Relaxed structures from a DFT study of Mn at the coincidence interface of Ir(111) with O-terminated α-quartz SiO2(0001)

They can include metastable forms and reference structures, such as a clean host or a free molecule. Learned potentials proposed many of the starting structures, and made any amorphous part.

A periodic cell (Ir78MnO48Si20, net moment 3.2 μB), relaxed in r2SCAN with the first 25 atoms held:
147
Lattice="9.5154 2.3545 0 -6.7967 7.0634 0 0.8996 0.0481 23.8872" pbc="T T T"
Ir -0.681 1.996 0.01
Ir 1.991 2.03 0.013
Ir 4.711 2.02 0.024
Ir 7.373 2.006 0.012
Ir -2.09 4.313 0.049
Ir -0.788 6.667 0.036
Ir 4.712 6.738 0.035
Ir 0.621 4.396 0.058
Si 3.661 5.939 20.969
Si 1.976 1.242 21.064
Si 6.921 3.018 21.11
Si -1.114 5.531 21.125
O 3.867 4.544 21.793
O -5.101 6.904 21.824
O 6.925 4.425 21.892
O 2.847 6.952 21.947
O -1.066 4.178 21.991
O 1.692 2.418 22.22
O -1.355 6.789 22.16
O 6.952 1.861 22.285
Ir 4.201 4.455 23.779
Ir -5.232 6.776 23.821
Ir 6.935 4.45 23.862
Ir -2.529 6.747 23.866
Ir 2.864 6.812 23.873
Ir 3.318 1.259 2.134
Ir 4.667 3.618 2.112
Ir 7.406 3.613 2.117
Ir -4.832 5.975 2.135
Ir 0.606 5.975 2.125
Ir 1.972 8.326 2.113
Ir 0.607 1.241 2.192
Ir -0.751 3.596 2.2
Ir 1.984 3.61 2.181
Ir -2.127 5.936 2.203
Ir 6.023 5.945 2.171
Ir 3.311 5.963 2.152
Ir -0.762 8.313 2.223
Ir 1.932 0.457 4.369
Ir -2.144 2.816 4.361
Ir 0.586 2.816 4.401
Ir 3.297 2.809 4.363
Ir 6.013 2.814 4.381
Ir 8.735 2.82 4.362
Ir -3.503 5.185 4.382
Ir -0.783 5.168 4.381
Ir 1.941 5.175 4.374
Ir 4.648 5.165 4.381
Ir -2.138 7.527 4.399
Ir 0.58 7.523 4.368
Ir 3.292 7.519 4.386
Ir -0.803 2.045 6.618
Ir 1.923 2.038 6.619
Ir 4.634 2.045 6.596
Ir 7.347 2.05 6.608
Ir -2.16 4.389 6.598
Ir 0.557 4.391 6.61
Ir 3.277 4.392 6.598
Ir 5.986 4.395 6.579
Ir -3.514 6.749 6.619
Ir 1.9 6.748 6.589
Ir 4.638 6.749 6.602
Ir -0.802 6.752 6.59
Ir 3.273 9.104 6.582
Ir 0.537 1.272 8.787
Ir -0.836 3.611 8.833
Ir 4.607 3.593 8.774
Ir 7.338 3.625 8.823
Ir -4.911 5.976 8.773
Ir -2.19 5.978 8.836
Ir 0.527 5.971 8.824
Ir 3.21 5.963 8.794
Ir 5.977 5.987 8.792
Ir -0.834 8.301 8.85
Ir 1.865 8.316 8.788
Ir 3.246 1.25 8.883
Ir 1.888 3.6 8.876
Ir 8.668 2.823 10.935
Ir -0.869 5.186 10.948
Ir 4.581 5.19 10.891
Ir 3.24 7.506 10.897
Ir 1.823 0.505 10.969
Ir 0.458 2.85 11.018
Ir 3.264 2.826 11.034
Ir -2.245 2.881 11.031
Ir 5.977 2.868 10.95
Ir -3.597 5.218 10.964
Ir 1.892 5.178 10.989
Ir 0.529 7.545 11.038
Ir -2.175 7.544 11.05
O 9.876 2.478 12.604
O 1.973 5.163 12.944
O -4.105 5.408 12.887
O -0.044 2.728 12.956
O 0.682 7.512 13.029
O 3.684 2.962 13.129
Mn 5.125 4.227 13.097
O -2.14 7.541 13.065
O 6.619 5.381 13.243
Si 0.104 1.319 13.722
Si 1.082 6.171 13.835
Si 4.485 1.773 13.962
Si 5.887 6.684 13.958
O 5.823 2.73 14.34
O -0.212 5.376 14.413
O 1.459 1.441 14.55
O 4.588 5.9 14.646
O 8.41 3.183 14.69
O -2.755 5.04 15.083
O 2.024 6.568 15.103
O 3.874 1.457 15.415
Si 7.019 2.948 15.466
Si -1.242 5.182 15.624
Si 3.367 5.971 15.754
Si 2.335 1.22 15.855
O 6.689 4.265 16.347
O 3.151 4.468 16.301
O 6.948 1.657 16.407
O -4.677 6.785 16.356
O -0.998 3.815 16.454
O -1.171 6.434 16.618
O 1.904 2.263 17.001
O 3.723 6.921 16.993
Si -2.013 2.918 17.34
Si -0.5 7.644 17.428
Si 4.068 8.388 17.546
Si 2.484 3.665 17.551
O 2.773 9.224 18.009
O 1.267 4.515 18.19
O 6.417 6.13 18.17
O 5.11 1.187 18.337
O 0.735 7.099 18.308
O -1.109 2.111 18.376
O 3.615 3.338 18.647
O -4.457 5.936 18.801
Si 9.187 3.281 19.109
Si 1.263 5.829 19.145
Si 4.431 2.181 19.419
Si -3.524 4.763 19.387
O 2.802 5.977 19.601
O 0.98 1.523 19.828
O -2.21 5.483 19.961
O 8.217 2.661 20.225
O 5.624 2.899 20.198
O 0.337 5.683 20.441
O 3.474 1.395 20.459
O 5.172 6.387 20.557

A slab (Ir78MnO48Si20, net moment 3.5 μB), relaxed in r2SCAN with the first 25 atoms held:
147
Lattice="9.5154 2.3545 0 -6.7967 7.0634 0 0 0 35.48" pbc="T T F"
Si 3.661 5.939 15.06
Si 1.976 1.242 15.155
Si 6.921 3.018 15.202
Si -1.114 5.531 15.216
O 3.867 4.544 15.885
O -5.101 6.904 15.916
O 6.925 4.425 15.984
O 2.847 6.952 16.038
O -1.066 4.178 16.082
O 1.692 2.418 16.311
O -1.355 6.789 16.251
O 6.952 1.861 16.377
Ir 4.201 4.455 17.87
Ir -5.232 6.776 17.913
Ir 0.219 2.044 17.989
Ir 2.89 2.078 17.992
Ir 5.61 2.068 18.002
Ir 8.272 2.054 17.991
Ir -3.903 4.432 18.013
Ir -1.19 4.361 18.028
Ir 1.52 4.444 18.036
Ir 6.935 4.45 17.953
Ir -2.529 6.747 17.958
Ir 0.112 6.715 18.015
Ir 2.864 6.812 17.964
O -1.039 1.632 6.498
O 3.727 2.915 6.5
O -4.232 4.865 6.527
O 0.682 6.344 6.507
O -1.401 2.83 7.513
O -4.855 6.012 7.46
O 0.126 7.462 7.522
O 3.144 3.934 7.603
Si -0.588 1.526 8.05
Si 4.14 2.727 8.054
Si -3.881 4.881 8.108
Si 0.962 6.187 8.092
O 0.941 1.609 8.49
O 5.607 3.06 8.578
O -2.448 5.327 8.646
O 2.394 6.426 8.742
O 3.525 1.545 8.961
O 0.172 5.122 9.005
O 8.184 2.908 9.09
O 4.987 6.158 9.125
Si 2.059 1.341 9.616
Si 6.705 2.781 9.725
Si -1.278 5.021 9.71
Si 3.525 6.044 9.821
O -4.832 6.916 10.245
O -1.457 3.533 10.307
O -0.257 8.361 10.317
O 3.298 4.566 10.437
O 1.864 2.393 10.827
O 6.531 3.852 10.931
O -1.367 6.075 10.933
O 3.448 7.107 11.032
Si -2.211 2.787 11.529
Si -5.529 6.185 11.521
Si -0.685 7.406 11.542
Si 2.509 3.679 11.554
O -6.774 7.064 12.049
O 1.282 4.501 12.216
O -3.248 3.761 12.279
O 0.668 7.04 12.354
O -1.778 8.106 12.487
O -1.097 2.329 12.594
O 3.567 3.22 12.68
O -4.462 6.012 12.726
Si -0.341 1.057 13.212
Si 1.255 5.794 13.2
Si -3.583 4.847 13.436
Si 4.417 2.132 13.512
O 2.784 5.936 13.696
O 1.009 1.569 13.915
O -2.246 5.497 14.062
O 8.233 2.719 14.317
O 5.638 2.867 14.254
O 0.323 5.648 14.5
O 3.489 1.397 14.611
O 5.119 6.504 14.637
Ir -1.186 1.299 20.098
Ir 4.239 1.304 20.116
Ir 5.589 3.656 20.108
Ir -3.913 6.013 20.118
Ir 1.524 6.012 20.111
Ir 4.231 6.006 20.134
Ir 2.893 8.37 20.096
Ir 1.533 1.28 20.175
Ir -2.565 3.631 20.155
Ir 0.166 3.639 20.185
Ir 2.901 3.653 20.164
Ir -1.205 5.981 20.192
Ir 0.161 8.352 20.215
Ir 0.164 0.495 22.355
Ir -1.204 2.844 22.352
Ir 1.531 2.846 22.384
Ir 4.243 2.849 22.355
Ir 6.96 2.847 22.383
Ir -2.561 5.211 22.375
Ir 0.161 5.201 22.372
Ir 2.894 5.207 22.366
Ir 5.598 5.198 22.374
Ir -3.918 7.551 22.36
Ir -1.191 7.565 22.395
Ir 1.529 7.556 22.358
Ir 4.242 7.551 22.382
Ir 0.172 2.068 24.592
Ir 2.886 2.064 24.604
Ir 5.603 2.064 24.609
Ir 8.321 2.071 24.6
Ir -3.916 4.417 24.603
Ir -1.192 4.42 24.598
Ir 1.519 4.419 24.596
Ir 4.241 4.418 24.602
Ir 6.965 4.42 24.599
Ir -5.273 6.771 24.595
Ir -2.556 6.766 24.596
Ir 0.169 6.768 24.599
Ir 2.877 6.776 24.59
Ir -1.203 1.286 26.8
Ir 1.527 1.28 26.809
Ir 4.252 1.281 26.797
Ir -2.558 3.632 26.802
Ir 0.161 3.629 26.814
Ir 2.891 3.635 26.809
Ir 5.601 3.636 26.823
Ir -3.916 5.987 26.811
Ir -1.192 5.995 26.816
Ir 1.533 5.99 26.803
Ir 4.242 5.98 26.816
Ir 0.162 8.35 26.82
Ir 2.884 8.347 26.799
Ir 0.172 0.498 28.974
Ir 4.193 2.812 29.011
Ir 7.019 2.826 29.017
Ir -1.188 2.855 28.98
Ir 1.522 2.855 28.983
Ir -2.55 5.214 28.979
Ir 0.169 5.201 28.977
Ir 2.872 5.203 28.985
Ir 5.605 5.266 29.015
Ir -1.191 7.546 28.985
Ir -3.911 7.553 28.977
Ir 1.534 7.556 28.978
Ir 4.236 7.561 28.98
Mn 5.605 3.633 30.946
